Crystal, Symmetry, Case, Functional, Result
Sn2PbSi, P-4m2, -, PET-MAD-S 1.6 (machine-learned potential), formation energy from the elements 0.19 eV atom⁻¹
WMoS2Se2, Cm, +2.4% uniaxial strain along [001], PBE+D3(BJ), d_max from W to its first coordination shell 2.546 angstrom; ⟨ε_⊥⟩ -0.533 %